Simulation summary

* Ti3MoRh(001) surface (space group Cmcm), 8.8 Å thick film: HSE12s (remark: doubtful: it includes the strain energy of another functional's geometry) surface energy 2.35 J/m²
* anti-CdCl2-type Cs2O (space group R-3m), neutral Li at an interstitial site, 36-atom supercell: DFT (r2SCAN) (remark: doubtful: the moment doesn't fit the electron count, so bands are partly filled on this k-mesh) computed widest gap near the Fermi level 1.025 eV, computed gap between filled and empty levels 0.000 eV [experiment: undoped Cs2O (R-3m): band gap = 2.0 eV]
* CoPd2Ni (space group P-6m2), Pt substituting for Ni, 1 in 9: DFT (r2SCAN) substitution energy -0.52 eV
* lautite (CuAsS) (space group Pnma), Fe substituting for Cu, 1 in 8: hybrid DFT (HSE06) density of states within about 0.4 eV of the Fermi level 0.015 states/eV per atom, net spin moment of the cell 3 μB, largest spin moment on one atom 2.837 μB
* SrMoN3 (space group P1), Nb-on-Mo substitution (site 1 of 2), 1 of 6 replaced: DFT (r2SCAN) net spin moment of the cell 1 μB, largest spin moment on one atom 0.212 μB
* ScNi(110) surface (space group Pm-3m), 17.7 Å thick film: DFT (LDA) work function 3.74 eV
* In2Al3P3As2(100) surface (space group Imm2), 8.1 Å thick film: r2SCAN+D3(BJ)-ATM electron affinity 4.06 eV
* Sn2GeSi3N8 (space group R3m), neutral Sn vacancy (4-fold site), 28-atom simulation cell, with respect to the elemental phases: r2SCAN+rVV10 defect formation energy 7.44 eV
* Ti4TaN4 (space group I4/m): MACE-MPA-0 (machine-learned potential) bulk modulus 238 GPa
* BaTiO3 (space group Amm2), As-on-Ti substitution, 1 of 6 replaced: DFT (PBEsol) lattice constant a 3.939 Å, lattice constant b 5.701 Å, lattice constant c 5.733 Å, mean distance from the doped site to its 6 nearest neighbours 2.045 Å, change in volume per atom 1.489 %
* Cd4Si3GeP4As4 (space group P1): vdW-DF3-opt2 (remark: doubtful: it includes the strain energy of another functional's geometry) energy of mixing from CdSiPAs and CdGePAs in the Cc structure 0.846 meV/atom
* Mo2GaC(11-20) surface (space group R3m), 7.5 Å thick film: DFT (r2SCAN) density of states within about 0.2 eV of the Fermi level 0.648 states/eV per atom
* TaMoS4 (space group P1), neutral S vacancy (site 4 of 4), 36-atom cell, from the pure elements: MACE-MPA-0 (machine-learned potential) (remark: doubtful: it includes the strain energy of another functional's geometry) defect formation energy 2.57 eV
* Al3GaSe2S2Te2 (space group P1): hybrid DFT (HSE06) volume 27.4 Å³ per atom
* K2NaIrH6 (space group Fm-3m), Cd-on-Ir substitution, 1 of 4 replaced: DFT (PBEsol) net spin moment of the cell 1 μB, largest spin moment on one atom 0.095 μB
* PdIn (space group Pm-3m): SevenNet-l3i5 (machine-learned potential) shear modulus (Hill average) 7.34 GPa, Young's modulus (Hill average) 21.55 GPa, elastic constant C11 115.2 GPa, elastic constant C12 114.8 GPa, elastic constant C44 23.57 GPa, Poisson's ratio (Hill average) 0.469
* ZrFeRhGa (space group F-43m): DFT (LDA) computed band gap 0.00 eV
* ZrTiSn (space group I4/mmm): hybrid DFT (HSE06) computed band gap 0.00 eV
* GdTaO4 (space group P2/c), Co substituting for Ta, 1 in 4: hybrid DFT (HSE06) (remark: doubtful: it includes the strain energy of another functional's geometry) substitution energy 10.08 eV
* HfRu2Si2 (space group I4/mmm): PET-OMAD-S (machine-learned potential) energy of formation -0.77 eV per atom
* W2RuSe4(100) surface (space group P-1), 13.1 Å thick film: DFT (r2SCAN) surface energy 0.33 J/m²
* Ba4SnS5 (space group I4/m): DFT (LDA) mean electron mass 0.45 electron masses
* InWO4F (space group C2/m), S-on-O substitution (site 1 of 3), 1 of 16 replaced: N12-SX computed widest gap near the Fermi level 4.469 eV, computed gap between filled and empty levels 4.469 eV
* Mo4SSe5Te2 (space group P3m1), neutral Mo vacancy (site 3 of 4), 36-atom supercell: DFT (LDA) (remark: doubtful) net spin moment of the cell 0.400 μB, largest spin moment on one atom 0.062 μB
* Ti7VC4 (space group R3m): DFT (LDA) density of states within about 0.4 eV of the Fermi level 0.647 states/eV per atom
* Nb6Mo5Pt (space group Immm): DFT (r2SCAN) density of states within about 0.4 eV of the Fermi level 0.562 states/eV per atom
* Pt8Ge(110) surface (space group I4/mmm), 11.7 Å thick film: hybrid DFT (HSE06) computed band gap 0.00 eV
* Mo3S2Se4 (space group Cm), nanosheet, 2-layer stack: HSE06+D3(BJ) (remark: doubtful) electron affinity 3.71 eV
* A15 Mo3Si (space group Pm-3n), Au substituting for Si, 1 in 8: BLYP (remark: doubtful: it includes the strain energy of another functional's geometry) substitution energy 1.37 eV
* Heusler ScPd2In (space group Fm-3m), (110) surface, 4.6 Å film: vdW-DF3-opt1 density of states within about 0.2 eV of the Fermi level 0.575 states/eV per atom
* willemite-II Si3N4, neutral N vacancy, 28-atom supercell: DFT (LDA) net spin moment of the cell 1 μB, largest spin moment on one atom 0.188 μB
* HfNb2Mo8 (space group C2/m), (110) surface, 9.3 Å film: HSEsol work function 3.73 eV